Calculated properties

orthorhombic Na<sub>2</sub>BeH<sub>4</sub> (space group Pnma) | HSE06 hybrid DFT | calculated bandgap 5.57 eV
cubic LiBa<sub>4</sub>Bi<sub>3</sub>O<sub>12</sub> (space group Im-3m) | HSE06 hybrid DFT | calculated bandgap 1.93 eV
monoclinic Pu<sub>6</sub>P<sub>5</sub>Cl (space group C2/m) | r2SCAN meta-GGA | calculated bandgap 0.00 eV
orthorhombic Cs<sub>4</sub>LiPu<sub>3</sub>O<sub>12</sub> (space group Fmm2) | HSE06 hybrid DFT | calculated bandgap 2.32 eV
rhombohedral CmHCl<sub>2</sub> (space group R3m) | HSE06 hybrid DFT | calculated bandgap 4.98 eV
Na4CaP6O18 (space group C2/c) | HSE06 hybrid DFT | calculated bandgap 7.36 eV
Zr2SnC MAX phase (space group P63/mmc) | HSE06 hybrid DFT | calculated bandgap 0.00 eV
tetragonal BaLa<sub>2</sub>Sb<sub>2</sub> (space group P4/mbm) | r²SCAN+rVV10 | calculated bandgap 0.00 eV